Calculated properties

CsMnPuF6 (P312) was studied in r²SCAN+U, where its NN Mn–F separation equals 2.13 Å, its NN Pu–F separation equals 2.29 Å and its NN Cs–F separation equals 3.04 Å.
Ce3Au2Sb3 (P63/mmc) was studied in r²SCAN+rVV10, where its NN Au–Sb separation equals 2.80 Å, its NN Ce–Au separation equals 3.05 Å and its NN Ce–Sb separation equals 3.24 Å.